formula, space group, functional, remark, E_form [eV atom⁻¹]
Zr2PdAg3Al2, P3m1, LDA, doubtful: it includes the strain energy of another functional's geometry, -0.36
RhV₃Sc₂, "R-3m, no. 166", AM05, -, -0.17
Co₂Fe₅, "C2/m, no. 12", r²SCAN, doubtful: it includes the strain energy of another functional's geometry, -0.11
NbWTaC₃, "P3m1, no. 156", mBEEF, -, -0.26
NiIrCrTa, "Pmmm, no. 47", RPA@PBEsol, doubtful: it includes the strain energy of another functional's geometry, -0.29
ZrTi₃S₈, "R-3m, no. 166", LDA, doubtful: it includes the strain energy of another functional's geometry, -1.60
Mg2Hg4Se5S, P1, r²SCAN, -, -0.65
Ru₂LiNaO₆, "C2, no. 5", vdW-DF2, doubtful: it includes the strain energy of another functional's geometry, -1.49
GaAl4AsSb4, Cm, r²SCAN, -, -0.31
InPt₂Sc₃, "P4/mmm, no. 123", r²SCAN, -, -1.07
Sn₄CuAuPd₂, "P312, no. 149", rev-vdW-DF2, doubtful: it includes the strain energy of another functional's geometry, -0.30
Cd₅PbS₆, "P3m1, no. 156", LDA, doubtful: it includes the strain energy of another functional's geometry, -0.61